[transition-state theory on PBEsol with r2SCAN+rVV10's prefactor] single Mo adatom on Cu(111) with Pt in a quarter of its top layer (remark: not checked against measurements; the added element's arrangement is assumed): per-path rate constant for hopping in the lowest-barrier direction at 25 °C = 3e+08 s⁻¹, per-path rate constant for hopping in the lowest-barrier direction at 100 °C = 1.7e+09 s⁻¹, per-path rate constant for hopping in the lowest-barrier direction at 250 °C = 1.2e+10 s⁻¹, per-path rate constant for hopping in the lowest-barrier direction at 400 °C = 3.7e+10 s⁻¹
[HSE06] oxygen vacancy in low-density amorphous InGaZnO₄ (4.75 g/cm³), mean over 3 sites with 1 In + 2 Ga around the O site, Fermi level at the conduction band minimum, against ½O2 (remark: a learned potential made the glass; not checked against measurements): E_f (q = +2) = 4.26 eV
[rev-vdW-DF2] hydroxylated monoclinic HfO₂(1̄11) with terminal and bridging OH densities of 2.3 and 2.3 nm⁻² respectively, band of the O-H stretch of hydrogen-bonded OH bonded to two Hf (the 3rd highest in wavenumber of 3 such; one mode per cell) at the reacting site after the step (O)2HfCl2* + H2O → (O)2HfCl(OH)* + HCl (earlier: HfCl4 binds at O-H and loses Cl as HCl, then the grafted group loses Cl as HCl to another O-H), 1.3 nm² cell (remark: the product may have lower forms): average bond length for the stretching mode = 1.012 Å
[LDA on r2SCAN geometries] CoSi₂ in #225, shear displacement of 1/2[11̄0] across the (111) slip plane, between atomic planes 1.54 Å apart, under 3% compressive strain along the plane's normal, counting the work against that constant stress (remark: not checked against measurements): γ_usf, relaxed parallel as well as perpendicular to the slip plane = 1325 mJ/m²
[r2SCAN+rVV10] P42/nmc HfO₂ with 12.5 cation% Ce layered plane by plane into adjacent cation planes normal to the polar phase's c-axis, stress-free, Hf28Ce4O64 cell (remark: the tetragonal cell is distorted, and is tetragonal only on average): theoretical density = 10.061 g/cm^3, effective polar optical phonon frequency = 257 cm⁻¹
[harmonic transition-state theory on optB88-vdW//rev-vdW-DF2] Ru(CH₂CHCH₂)₂* + H* → Ru(CH₂CHCH₂)* + CH₃CHCH₂* step on the (0001) surface of Ru (remark: the same calculation in rev-vdW-DF2 missed its lab check on barriers; the barrier may be far too high, as the path may not begin at the reactant's lowest pose): common logarithm of the rate constant of the forward reaction in s⁻¹ per site, at 200 °C and unit coverages = -2.3, common logarithm of the rate constant of the forward reaction in s⁻¹ per site, at 300 °C and unit coverages = 0.6, common logarithm of the rate constant of the forward reaction in s⁻¹ per site, at 400 °C and unit coverages = 2.6, log10 kb (s⁻¹ per site, unit coverages) at 300 °C = 1.3
[DD-PBE0 on r2SCAN+rVV10 geometries] perovskite-type CaTiO₃, (110) film at +2% biaxial strain, space group Pna21 (remark: not checked against measurements): theoretical bandgap energy = 4.10 eV
[harmonic transition-state theory on optB88-vdW//rev-vdW-DF2] elementary step CNH* → NH* + C* on CoSi(100) with mixed Co/Si termination (remark: the same calculation in rev-vdW-DF2 missed its lab check on barriers; the surface itself rearranges): log10 kb (s⁻¹ per site, unit coverages) at 300 °C = 2.5
[LC-ωPBE-D3(BJ)/SMD//B3LYP-D4] the aqueous reaction NH3 + Si(NH2)3(NHSiH3) → SiH3(NH2) + Si(NH2)4, undissociated molecules at 1 mol/L in pure water, no explicit solvent (remark: checked against only a few measurements): Gibbs free energy change for the reaction at 25 °C = 12.8 kJ/mol
[RPBE on r2SCAN+rVV10 geometries] single Ca atom on free-standing ML 1H-WS₂ with a pair of nearest-neighbour vacant S columns (remark: the same calculation in r2SCAN+rVV10 missed its lab check): E_ads at the most favorable site, referenced to the isolated atom, positive for binding = 2.95 eV, transition-state energy for penetration relative to the free atom = 1.75 eV, energy of the lowest-energy site referenced to the adatom on the pristine sheet = -2.70 eV, transition-state energy for passing through the sheet, relative to an adatom on the pristine sheet = 2.00 eV
[PBE0-D3(BJ)//ωB97X-D3(BJ)] gaseous SF2Cl, name: chlorodifluorosulfur (remark: this method's mean absolute error is over its lab check's limit): adiabatic electron affinity Eea = 3.28 eV
[r2SCAN] wz-AlN:Ca,Ta with 16.7% Ca and 8.33% Ta as percentages of all cation sites, stress-free, one quasi-random Al36Ca8Ta4N48 cell, uniform polarization reversal through the layered hexagonal structure (remark: the same calculation in r2SCAN+rVV10 missed its lab check; real films switch at far lower fields): intrinsic coercive field for forward switching, from the steepest slope of the energy path = 27.0 MV/cm, intrinsic coercive field from the maximum slope of the switching path, backward = 24.7 MV/cm
[ωB97M(2) with measured sublimation enthalpies and rev-vdW-DF2's formation energy of the solid] the reaction Ni(iPr-dad)2(g) + Al(CH3)3(g) → NiAl(s) + 5 CH3CCH(g) + 4 HCN(g) + 17/2 H2(g), iPr-dad: 1,4-diisopropyl-1,4-diazabutadiene (remark: the same calculation in ωB97M-V missed its lab check): change in enthalpy on reaction, ΔH, at 298 K = 14.94 eV
[HSE06 on r2SCAN geometries] amorphous multicomponent oxide with In, Ga and Zn cations in a mole ratio of 5:1:3, O atom (bonded to 1 In and 3 Zn; 3.77 Å from the defect) at an O vacancy holding one H (charge +1; as H on metal; the missing O was bonded to 2 In, 1 Ga and 1 Zn; nearest metals Ga at 2.0 Å, In at 2.3 Å, In at 2.5 Å, Zn at 2.5 Å and In at 3.4 Å) (remark: such values missed their lab check; a learned potential made the glass): electric quadrupole coupling constant C_Q of the O-17 nucleus = 3.55 MHz
[r2SCAN] I4/mmm Pt2Si(112) roughened by a half-monolayer strip of its own atoms between two straight steps, steps about 11.2 Å apart, 91 Å² surface cell (remark: not checked against measurements): fraction of reflected electrons with conserved in-plane wavevector = 0.59, interband share of electron reflection = 0.29
[PBEsol] bare Si(001) slab with the (2×1) reconstruction, band of the antisymmetric deformation of SnH3 bonded to Si (2 modes per cell) at the reacting site after the step SnH4(g) → SnH3* + H* (at the two atoms of one dimer (bare Si and bare Si)), 2.4 nm² cell (remark: the product may have lower forms): harmonic freq. (intensity-weighted avg.) = 682 cm⁻¹
[harmonic transition-state theory on rev-vdW-DF2] elementary step *Al(N(CH₃)₂)2Cl → *Al(N(CH₃)₂)Cl + *N(CH₃)₂ over the Al–Ir-terminated IrAl (110) facet (remark: this method missed its lab check on barriers): log10 kf(200 °C) in s⁻¹ = 5.0, log10 kf(300 °C) in s⁻¹ = 6.5, log10 kf(400 °C) in s⁻¹ = 7.6, log10 kb (s⁻¹ per site, unit coverages) at 300 °C = 6.4, log₁₀ of the surface reaction probability per collision from the gas phase at 300 °C = 0.0
[r2SCAN with semicore states] amorphous multicomponent oxide with In, Ga and Zn cations in a mole ratio of 1:3:2, Ga atom (bonded to 4 O at 1.82 to 1.99 Å), defect-free, quenched sample 5 (remark: such values missed their lab check; a learned potential made the glass): ⁷¹Ga NMR quadrupolar coupling parameter C_Q = 27.5 MHz
[HSE06] interstitial O near the interface of amorphous HfO2 on amorphous In3GaZn2O8, 1.0 Å into the amorphous HfO2 from interface 1, bonded to 1 In + 2 O at charge +2, bonded to 1 Hf + 1 In + 1 Zn at charge -2 (remark: one site in one model; this method missed its lab check; includes rebonding): charge transition level above the a-In₃GaZn₂O₈ VBM for +1 → 0, at the fixed geometry of the initial charge state = 2.72 eV, reorganisation energy released in charge state 0 after vertical charge transition from +1 = 1.61 eV, charge transition level above the a-In₃GaZn₂O₈ VBM for 0 → +1, at the fixed geometry of the initial charge state = -0.34 eV, reorganisation energy released in charge state +1 after vertical charge transition from 0 = 1.45 eV, mass-weighted displacement ΔQ between charge states +1 and 0 = 7.1 amu^½ Å
[ωB97M-V//ωB97X-D3(BJ)] the gas-phase oxidative addition IrCp(CO) + H2 → IrH2Cp(CO) (remark: this method missed its lab check on transition metals' reaction enthalpies; strong spin-orbit coupling is left out): molar reaction enthalpy ΔrH at T = 298 K = -249.2 kJ/mol, ΔG_rxn (100 °C, 1 bar) = -197.5 kJ/mol, ΔG_rxn (200 °C, 1 bar) = -183.2 kJ/mol, ΔG_rxn (300 °C, 1 bar) = -168.7 kJ/mol, ΔG_rxn (400 °C, 1 bar) = -154.2 kJ/mol
[rev-vdW-DF2//r2SCAN+rVV10] hydroxylated monoclinic ZrO2(-111), with 2.3 terminal OH, 2.3 bridging OH and 2.3 H2O per nm², etch step *Zr + *OH + HF(g) → *Zr-F + H2O(g) (HF turning OH into H2O), 1.33 nm² cell (remark: not checked against measurements): adsorption energy of the pre-reaction complex (negative if exothermic) = -0.80 eV, reaction energy from separated reactants to separated products = -0.30 eV, E(separated products) − E(separated reactants) at the best site found = -0.47 eV, final-state energy relative to the separated reactants (products still adsorbed) = -1.35 eV
[RPBE//r2SCAN+rVV10] initially bare C-type (bixbyite) In₂O₃(111) after HBr adsorption to a surface coverage of 10.1 per square nanometer, removal of one surface atom as H2O(g), 1.78 nm² cell (remark: not checked against measurements; a rebuilt layer, which a real surface needn't reach; an upper bound): ΔE_rem (minimum over sites found, any ligands supplied by the surface) = 0.64 eV
[r2SCAN + T-matrix and Boltzmann transport] cubic BP, arsenic interstitial defect (Asᵢ), charge -1, no free-carrier scattering (remark: this method missed its lab check on dopants that give free carriers): κph (T = 300 K, n_def = 1 × 10¹⁷ cm⁻³) = 466 W/m-K, κL at 300 K with 1 × 10¹⁸ defects/cm³ = 423 W/m-K, κph (T = 300 K, n_def = 1 × 10¹⁹ cm⁻³) = 289 W/m-K, lattice heat conductivity for 1 × 10²⁰ defects per cubic centimetre at 300 K = 128 W/m-K
[rev-vdW-DF2] (101̄0)-oriented Pd₂Si surface in #189, outer planes as cut: Pd/Si/Pd/Pd2Si at depths of 0.0/0.3/0.7/2.2 Å (remark: not checked against measurements): surface energy σ = 1.67 J/m²
[HSE06 on r2SCAN geometries] amorphous multicomponent oxide with In, Ga and Zn cations in a mole ratio of 4:2:3, Ga atom (bonded to 4 O at 1.82 to 1.90 Å) (the higher in coupling of 2 such), defect-free, quenched sample 5 (remark: such values missed their lab check; a learned potential made the glass): ⁷¹Ga NMR quadrupolar coupling parameter C_Q = 17.0 MHz
[r2SCAN+rVV10] polar orthorhombic HfO₂ with Ce substituting for 6.25% of the cations, (111) film at -2% biaxial strain, one quasi-random Hf30Ce2O64 cell, lowest unconstrained path found for polarization reversal in 32 formula units: transition-state volume per cation = 33.04 Å^3, theoretical bandgap energy (at the transition state) = 2.52 eV
[HSE06-D3(BJ)//r2SCAN+rVV10 with a ωB97M-V cluster correction] β-Si₃N₄(0001) with surface group densities of 6.0 nm⁻² for NH₂ and 6.0 nm⁻² for NH, etch step (*N)2(*NH)Zr(NH2) + HCl(g) → (*N)2(*NH)ZrCl + NH3(g) (HCl replacing NH2; Zr in place of the reacting Si atom; the site also has a dative bond to *NH), 1.50 nm² cell (remark: not checked against measurements): reaction energy from separated reactants to separated products = -1.48 eV, final-state energy relative to the separated reactants (products still adsorbed) = -1.89 eV, desorption energy E_des of the volatile product = 0.41 eV
[HSE06] aluminum-doped wurtzite ZnO (8.33% of the cation sites) with 4.17% compensating cation vacancies, stress-free, one quasi-random Zn42Al4O48 cell (remark: not checked against measurements): kt2 (electromechanical coupling) = 7.9 %
[LAK + Landauer transport] asymmetric coincidence-site-lattice GB in bcc Mo, Σ = 75, 52.2°, (3 4̄ 0)/(2 1̄1 10), with H interstitial, site ranked 2 of 210 from the most stable by a learned potential, 0.67 solute atoms per nm² (remark: the same calculation in r2SCAN missed its lab check on pure metals' clean boundaries): additional specific resistance due to the solute = 0.012 fΩ m², specific resistance = 1.01 fΩ m², average reflection probability R for electrons incident from the (3 4̄ 0) grain = 53.8 %, average reflection probability R for electrons incident from the (2 1̄1 10) grain = 53.1 %, area-normalized Landauer conductance = 0.5289 ×10¹⁵ S/m²
[B3LYP-D4/C-PCM with no outer waters] [CrF₄(OH)(H₂O)]²⁻(aq), octahedral, quartet: largest harmonic vibrational wave number ν̃ = 3822 cm⁻¹
[HSE06] wurtzite GaN in P63mc, vacancy of N next to interstitial H, net spin 0 μB at charge +2 and 1 μB at charge +1 (remark: one charge is never the lowest (negative U); such energies were too low in their lab check): vertical photoionisation energy for electron release from charge state +1 = 1.95 eV, vertical PL energy, valence band hole captured by the defect at q = +1 = 1.26 eV
[r2SCAN on r2SCAN+rVV10 geometries] a free-standing (-101) film of 8 cation layers cut from monoclinic (P21/c) Hf0.5Zr0.5O2, Hf and Zr in alternate planes, with 4 H2O taken up on each face per 35 Å² cell (remark: the same calculation in r2SCAN+rVV10 missed its lab check): surface energy σ (mean of both faces, relative to the crystal and free H2O at 0 K) = -0.62 J/m², mean H₂O uptake energy per molecule, relative to the adsorbate-free film (negative if downhill) = -1.174 eV